DFT results

compound, space group, functional, result
C6H11NO2, P-1, r²SCAN+rVV10, C44 11.5 GPa; C55 4.8 GPa; C66 6.2 GPa; C14 -4.6 GPa; C15 -3.3 GPa; C16 -2.9 GPa
La5As4P, Immm, r²SCAN+rVV10, C11 130 GPa; C12 25.4 GPa; C13 63.1 GPa; C22 169 GPa; C23 25.4 GPa; C33 130 GPa